Computed values

compound & case & theory & remark & result \\
\hline
TiN(100)-supported Ru_2 cluster (bare support) & most stable configuration found, no reaction with the surface & r2SCAN+rVV10 & this method missed its lab check & E_b/n relative to isolated adatoms (positive = attractive) 0.52 eV; energy cost of splitting off one atom as an isolated adatom 1.05 eV; formation energy per atom relative to the bulk metal 2.50 eV; binding energy per atom relative to free atoms (positive = bound) 4.17 eV \\
Nb2 cluster on H-terminated Si(111) (one H per top Si atom) & lowest-energy motif found, surface reactions not excluded & GGA-PBEsol & the same calculation in r2SCAN+rVV10 missed its lab check; it reacts with the surface, and a lower structure may well be missing & E_b/n relative to isolated adatoms (positive = attractive) 0.69 eV; formation energy per atom relative to the bulk metal 2.29 eV \\
5-atom Mo nanocluster on the (101) face of α-cristobalite SiO2 carrying 2.4 Me3SiO groups/nm² and 2.4 OH groups/nm² & most stable configuration found, no reaction with the surface & GGA-PBEsol & the same calculation in r2SCAN+rVV10 missed its lab check; an atom lies within the surface; may include a change of the surface itself; rests on an intact structure that is metastable against reacting with the surface & E_b/n relative to isolated adatoms (positive = attractive) 3.64 eV; energy cost of splitting off one atom as an isolated adatom 5.14 eV \\